First-principles data

TASK predicts that oxygen vacancy near the a-ZrO2/a-Al2O3 interface (site in the amorphous ZrO2 film, 5.7 Å off interface 1, CN = 3 (Zr)) (remark: one site in one model; shallow levels aren't counted; a lower structure may be missing) has a stable charge state at the a-ZrO2 VBM of 2 e and a stable charge state with the Fermi level at the conduction band minimum of a-ZrO2 of 0.00 e.